DFT results

crystal, symmetry, system, method, remark, result
wurtzite ZnO containing 8.33 at.% cadmium relative to total cations, -, "film orientation (0001), -3% biaxial strain, single quasi-random Zn44Cd4O48 supercell, mono-domain", r2SCAN, not checked against measurements, "piezoelectric constant e33 0.96 C/m²; piezoelectric constant e31 -0.85 C/m²; piezoelectric constant e15 -0.64 C/m²; piezoelectric constant e31,f of a clamped film -1.29 C/m²"
orthorhombic Ni2Si (dinickel silicide), Pnma, "Ta solute, Δμi ≤ 0 and vacancy E_f ≥ 0 as the only bounds on the rich limits, no limits from other compounds", r2SCAN, this method missed its lab check, "equilibrium activation energy of diffusion by Ni vacancies, from its most stable site (Ni-rich) 3.75 eV; equilibrium activation energy of diffusion by Ni vacancies, from its most stable site (Si-rich) 1.86 eV"
Nb substituting for one Si atom at a depth of 2.6 Å in Si-terminated RhSi(011) (MnP structure), -, b < a < c setting, r2SCAN+rVV10 on rescaled rev-vdW-DF2 geometries, "the same calculation in rev-vdW-DF2 missed its lab check on pure metals; reference state: a whole plane shifted sideways, so it may depend on the slab's size", "segregation energy (from the like site 4.2 Å deep, negative if this site is favored) -0.84 eV"
shorted metal-ferroelectric-metal structure of Pca2_1 Hf0.5Zr0.5O2(001) with Ta-terminated TaN(111) as top and bottom electrodes, -, "8 cation planes thick, ordered alloy, rock-salt TaN strained to fit the film, abrupt single-domain model, polarization counted from cubic fluorite, with 1/2 O removed and 1/2 N added for each outermost cation at its top interface, polarized away from the top interface", LDA on r2SCAN+rVV10 geometries, not checked against measurements; an electrode reconstructed; an electrode reconstructed in the reference capacitor; includes any change in the interface's reconstruction, "energy change from the stoichiometric interface (relative to O2 and N2 at 0 K, uncorrected) 0.81 eV per O replaced"